{"formula": "C₁₁H₁₄N₂O₃", "sg": "P1", "xc": "r2SCAN+rVV10", "m*_DOS (electrons) [m_0]": 10, "NC (300 K) [per cm³]": 8.1e+20, "E_CB2 − E_CB1 [eV]": 0.10, "hole effective mass mh* [m_0]": 4.0, "effective hole mass for density of states calculations [m_0]": 5.3, "effective density of states in the valence band at room temperature [per cm³]": 3.1e+20}
{"formula": "HgTeI", "sg": "C2/m", "xc": "r2SCAN+rVV10", "in-plane electron effective mass [m_0]": 0.19, "m*_DOS (electrons) [m_0]": 0.31, "NC (300 K) [per cm³]": 4.4e+18, "E_CB2 − E_CB1 [eV]": 0.63, "hole effective mass mh* [m_0]": 0.45, "in-plane hole effective mass m*h,∥ [m_0]": 0.34}
{"formula": "MnPd₄CuGa₂", "sg": "P4/mmm", "xc": "DFT-r2SCAN", "d ln M/d ln V": 0.32, "bulk modulus (K) [GPa]": 162}
{"formula": "La₄Zn₃", "sg": "R-3m", "xc": "DFT-r2SCAN", "reflectance dip wavelength [nm]": 640, "reflectivity at the dip wavelength [%]": 58}